Calculated properties

Within DFT (r2SCAN), RuCaSrO4 in I4mm, No. 107 is found to have a ΘCW of 311 K.
PtRhF6 in C2 was studied in DFT (r2SCAN), where its ΘCW equals -40 K.
CoNa3Cl6 in P-1, No. 2 was studied in r2SCAN+U, where its ΘCW equals -20 K.
Within r2SCAN+U, OsCoBaO6 in P312, No. 149 is found to have a ΘCW of -34 K.
Within DFT (r2SCAN), Gd2Ti2O5Te2 in I4/mmm is found to have a ΘCW of -16 K.
In2Ti3Hf3 in Pmmm, No. 47 was studied in DFT (r2SCAN), where its ΘCW equals -458 K.
Within r2SCAN+U, CoMgGd2O6 in R-3, No. 148 is found to have a ΘCW of -7.9 K.
Ni3Li2F8 in C2/m, No. 12 was studied in r2SCAN+U, where its ΘCW equals 14 K.
GdY(PO4)2 in I-4m2 was studied in DFT (r2SCAN), where its ΘCW equals -0.15 K.
Mo3SeCl7 in P3m1, No. 156 was studied in r2SCAN+U+rVV10, where its ΘCW equals -21 K.
Within DFT (r2SCAN), Gd3NbO7 in Cmcm is found to have a ΘCW of -14 K.
Cd(VO)2(PO4)2 in Fdd2 was studied in r2SCAN+U, where its ΘCW equals 6.1 K.
Within r2SCAN+U, Ti2MnO4 in I41/a, No. 88 is found to have a ΘCW of -77 K.
Within DFT (r2SCAN), PtY5 in C2/m, No. 12 is found to have a ΘCW of 321 K.
Within r2SCAN+U, YCrB2O6 in R-3, No. 148 is found to have a ΘCW of 11 K.
Gd2CN3Br in Cmmm, No. 65 was studied in DFT (r2SCAN), where its ΘCW equals -22 K.
VZn3 in R-3m was studied in DFT (r2SCAN), where its ΘCW equals -1380 K.
VMgCs2F6 in Fm-3m, No. 225 was studied in r2SCAN+U, where its ΘCW equals -0.71 K.
Within DFT (r2SCAN), Ti7MnSr6Ba2O22 in Cmm2, No. 35 is found to have a ΘCW of 61 K.
Within r2SCAN+rVV10, Cs2Gd2Se3S in P3m1 is found to have a ΘCW of -11 K.
Within r2SCAN+rVV10, C24H24MnN6O4 in P-1, No. 2 is found to have a ΘCW of -24 K.
Within r2SCAN+U, N2H8NaVF6 in C2/m, No. 12 is found to have a ΘCW of -0.48 K.
Within DFT (r2SCAN), AgNaKF6 in C2, No. 5 is found to have a ΘCW of -0.29 K.
Within DFT (r2SCAN), CoScBN in P4/nmm, No. 129 is found to have a ΘCW of 12 K.